First-principles data

| crystal | symmetry | functional | wavenumber of the lowest-lying optical phonon at the Brillouin zone centre (negative if imaginary) [cm-1] |
|---|---|---|---|
| PbSr3S4 | P4/mmm | r²SCAN | 15.30 |